Computed values

According to r²SCAN+rVV10, the reaction O-H* + InMe3 → O-InMe2* + CH4 (InMe3 = trimethylindium) at a full inhibitor layer of (dimethylamino)trimethylsilane (bound by SiMe3(NMe2) + H* → SiC3H9* + C2H7N; 2.7 per nm²) on amorphous Al2O3 with 7.2 OH per nm² (1.11 nm² cell) (remark: not checked against measurements; from a constrained structure, not a true saddle; one patch of a glass that a learned potential made; the slab has a lower form) has an energy of the transition state with respect to the separated reactants of 0.26 eV, an E_TS − E_IS, with the adsorbed state as initial state (IS) of 0.96 eV and a change in transition-state energy due to the inhibitor (inhibited − uninhibited, most favorable site on each) of 1.20 eV.
At the r²SCAN+rVV10 level, the reaction MoO2Cl2 → MoO2Cl* + Cl* at a full inhibitor layer of (dimethylamino)trimethylsilane (bound by SiMe3(NMe2) + F* → C2H6N* + SiC3H9F; 2.5 per nm²), less one molecule per cell, on amorphous HfO2 with 6.7 F per nm² (1.19 nm² cell) (remark: not checked against measurements; one patch of a glass that a learned potential made; the slab has a lower form) shows an energy of the transition state with respect to the separated reactants of -0.63 eV, an E_TS − E_IS, with the adsorbed state as initial state (IS) of 0.79 eV, a change in transition-state energy due to the inhibitor (inhibited − uninhibited, most favorable site on each) of 0.30 eV and a reaction energy from the separated reactants to the adsorbed products of -1.16 eV.
At the rev-vdW-DF2//r²SCAN+rVV10 level, the reaction Ru(chd)(CO)3 → Ru(chd)(CO)2* + CO* (Ru(chd)(CO)3 = tricarbonyl(1,3-cyclohexadiene)ruthenium) at a full inhibitor layer of acetylacetone (enol) (bound by Hacac → C5H7O2* + ½ H2; 2.7 per nm²) on clean (111) facet of Cu (slab cell with a surface area of 1.48 nm²) (remark: not checked against measurements; an unconfirmed saddle; the inhibitors move aside, over an unknown barrier) shows an energy of the transition state with respect to the separated reactants of 0.88 eV, an E_TS − E_IS, with the adsorbed state as initial state (IS) of 1.03 eV and a change in transition-state energy due to the inhibitor (inhibited − uninhibited, most favorable site on each) of 1.31 eV.
According to optB88-vdW//r²SCAN+rVV10, the reaction Hf(NMe2)4 → Hf(NMe2)3* + NMe2* (Hf(NMe2)4 = tetrakis(dimethylamido)hafnium) at a full inhibitor layer of chlorotrimethylsilane (bound by SiMe3Cl → SiC3H9* + Cl*; 2.0 per nm²) on clean (110) facet of W (slab cell with a surface area of 1.48 nm²) (remark: not checked against measurements; from a constrained structure, not a true saddle; the inhibitors move aside, over an unknown barrier; the top may be a constrained point on the way into the layer) has an energy of the transition state with respect to the separated reactants of 0.03 eV.
At the r²SCAN+rVV10 level, the reaction [C8H18O3P]H* + Ru(EtCp)2 → [C8H18O3P]Ru(EtCp)* + EtCpH (Ru(EtCp)2 = bis(ethylcyclopentadienyl)ruthenium) at a full inhibitor layer of octylphosphonic acid (bound by OctPO3H2 → PC8H18O3* + ½ H2; 5.7 per nm²), less one molecule per cell, on clean (0001) facet of Ru (slab cell with a surface area of 1.57 nm²) (remark: not checked against measurements; a higher saddle may lie on the way; an inhibitor lifts off the surface, over an unknown barrier; an unconfirmed saddle; the reference layer relaxed to a lower form) shows an energy of the transition state with respect to the separated reactants of 3.05 eV and an E_TS − E_IS, with the adsorbed state as initial state (IS) of 3.67 eV.
According to rev-vdW-DF2//r²SCAN+rVV10, the reaction [C8H17O3P]H* + Ru(EtCp)2 → [C8H17O3P]Ru(EtCp)* + EtCpH (Ru(EtCp)2 = bis(ethylcyclopentadienyl)ruthenium) at a full inhibitor layer of octylphosphonic acid (bound by OctPO3H2 + NH2* → PC8H18O3* + NH3; 4.3 per nm²) on amorphous Si3N4 with 4.3 NH2 and 4.3 NH per nm² (1.16 nm² cell) (remark: not checked against measurements; from a constrained structure, not a true saddle; its edge-sharing tetrahedra may be unusually reactive; one patch of a glass that a learned potential made; the slab has a lower form) has an energy of the transition state with respect to the separated reactants of 7.48 eV and an E_TS − E_IS, with the adsorbed state as initial state (IS) of 8.02 eV.
At the ωB97M-V//r²SCAN+rVV10 level, the reaction O-H* + Hf(NMe2)4 → O-Hf(NMe2)3* + HNMe2 (Hf(NMe2)4 = tetrakis(dimethylamido)hafnium) at a full inhibitor layer of (dimethylamino)dimethyl(octyl)silane (bound by SiMe2(nOct)(NMe2) + H* → SiC10H23* + C2H7N; 2.8 per nm²), less one molecule per cell, on a-SiO2 slab with 4.1 surface OH per nm² (slab cell with a surface area of 1.45 nm²) (remark: not checked against measurements; one patch of a glass that a learned potential made; the reference layer relaxed to a lower form; the slab has a lower form) shows an energy of the transition state with respect to the separated reactants of -0.38 eV, an E_TS − E_IS, with the adsorbed state as initial state (IS) of 0.61 eV, a reaction energy from the separated reactants to the adsorbed products of -1.71 eV and an overall reaction energy, separated reactants to separated products of -1.08 eV.
According to rev-vdW-DF2//r²SCAN+rVV10, the reaction Al(iBu)3 → Al(iBu)2* + iBu* (Al(iBu)3 = triisobutylaluminium) at a full inhibitor layer of butanethiol (bound by BuSH → C4H9S* + ½ H2; 5.9 per nm²), less one molecule per cell, on bare Mo(110) (1.54 nm² cell) (remark: not checked against measurements; a surface atom is drawn up, over an unknown barrier; from a constrained structure, not a true saddle) has an energy of the transition state with respect to the separated reactants of 5.47 eV, an E_TS − E_IS, with the adsorbed state as initial state (IS) of 6.11 eV and a change in transition-state energy due to the inhibitor (inhibited − uninhibited, most favorable site on each) of 8.00 eV.
At the r²SCAN+rVV10 level, the reaction RuO4 → RuO3* + O* at a full inhibitor layer of benzaldehyde (bound by benzaldehyde → benzaldehyde*; 2.2 per nm²), less one molecule per cell, on clean TiN (100) facet (slab cell with a surface area of 1.78 nm²) (remark: not checked against measurements; from a constrained structure, not a true saddle; its electronic state is in doubt) shows an energy of the transition state with respect to the separated reactants of -7.09 eV and a change in transition-state energy due to the inhibitor (inhibited − uninhibited, most favorable site on each) of -0.10 eV.
According to HSE06-D3(BJ)//r²SCAN+rVV10, the reaction [C4H9O3P]H* + MoCl5 → [C4H9O3P]MoCl4* + HCl at a full inhibitor layer of butylphosphonic acid (bound by BuPO3H2 → PC4H10O3* + H*; 2.8 per nm²) on OH-terminated wz-CoO(0001), 5.7 bridge-bonded OH per nm², a model for cobalt's native oxide (slab cell with a surface area of 1.40 nm²) (remark: not checked against measurements; an unconfirmed saddle; its electronic state is in doubt) has an energy of the transition state with respect to the separated reactants of -0.76 eV and an E_TS − E_IS, with the adsorbed state as initial state (IS) of 0.64 eV.